## tetragonal Li₂RaGeSe₄ [I4̄2m], (100) face, thickness t = 3.5 Å
MS0 results
electron affinity (EA): 3.54 eV